[DFT-r2SCAN] In2Al4N3As3 (space group P3m1, No. 156): lowest zone-center optical phonon frequency (negative if imaginary) = 43.07 cm^-1